DFT results

InPd$_{2}$Zr$_{2}$ (P4/mbm) by r2SCAN, with independent particles → optical constant k of the film at 248 nm 2.41, film refractive index at 248 nm 2.23